DFT results

RPBE predicts that a single Y atom adsorbed on Ni(100) has a shortest distance to an Ni atom at the most stable adsorption site of 2.62 Å, a height above the topmost atom of the clean surface at the most stable adsorption site of 1.91 Å, a Bader charge in the ground-state adsorption site of 1.32 e and an absolute Hirshfeld spin moment of the adatom at its most stable site of 0.24 Bohr magnetons.